Fe<sub>3</sub>AlSi<sub>2</sub> (P4/mmm, tetragonal) by r2SCAN -> bulk modulus 247 GPa
BaCu2P4 (Fddd) by r2SCAN -> bulk modulus 81 GPa